Calculated properties

Compound	Case	Functional	Remark	Result
a stack of orthorhombic HfO2(100) on amorphous SiO2	interface 1	r2SCAN meta-GGA	one small model of the interface; the same calculation in HSE06 missed its lab check	valence band offset (VBM of orthorhombic HfO2 less that of amorphous SiO2) 0.49 eV; conduction band offset (CBM of amorphous SiO2 less that of orthorhombic HfO2) 0.99 eV
monolayer H-MoTe2 on a polar monolayer of α-In2Se3-type Ga2S3	1×1 on 1×1 cells, the polar layer strained to fit, the polar layer's dipole towards H-MoTe2, which lies on its fourfold side	rev-vdW-DF2	not checked against measurements	valence band offset (H-MoTe2's edge minus the polar layer's) 0.217 eV; valence band edge of H-MoTe2 relative to the vacuum below the polar layer -6.557 eV; conduction band offset (H-MoTe2's edge minus the polar layer's) -0.233 eV; conduction band edge of H-MoTe2 relative to the vacuum below the polar layer -5.400 eV
stack of La-doped HfO2/SiO2 on Si(001)	interface 2, the first interface of SiO2 with HfO2	r2SCAN meta-GGA	one small model of the interface; the same calculation in HSE06 missed its lab check	valence band offset (VBM of amorphous SiO2 less that of amorphous HfO2) -1.26 eV; conduction band offset (CBM of amorphous HfO2 less that of amorphous SiO2) -0.66 eV
a stack of amorphous HfO2 on monolayer WS2	interface 2	HISS	one small model of the interface; the same calculation in HSE06 missed its lab check	valence band offset (VBM of monolayer WS2 less that of amorphous HfO2) 1.79 eV; conduction band offset (CBM of amorphous HfO2 less that of monolayer WS2) 2.42 eV
stack of SiO2 on the polar faces of 4H-SiC (model 2)	interface 1, the Si face, (0001), of 4H-SiC against SiO2	HSE06 hybrid DFT	one small model of the interface; this method missed its lab check	valence band offset (VBM of 4H-SiC less that of amorphous SiO2) 2.24 eV; conduction band offset (CBM of amorphous SiO2 less that of 4H-SiC) 2.10 eV
stack of SiO2 on Si(001) (model 4)	heterointerface 2	r2SCAN meta-GGA	one small model of the interface; the same calculation in HSE06 missed its lab check	valence band offset (VBM of Si less that of amorphous SiO2) 3.35 eV; conduction band offset (CBM of amorphous SiO2 less that of Si) 2.25 eV
stack of h-BN on monolayer WSe2	heterointerface 2	HSE06+D3(BJ)	this method missed its lab check	valence band offset (VBM of monolayer WSe2 less that of h-BN) 1.50 eV; conduction band offset (CBM of h-BN less that of monolayer WSe2) 2.28 eV
a stack of Al2O3 on In-terminated InAs(001)	interface 2, the lower cation-terminated (001) face of InAs against Al2O3	r2SCAN meta-GGA	one small model of the interface; the same calculation in HSE06 missed its lab check	valence band offset (VBM of InAs less that of amorphous Al2O3) 1.25 eV; conduction band offset (CBM of amorphous Al2O3 less that of InAs) 3.14 eV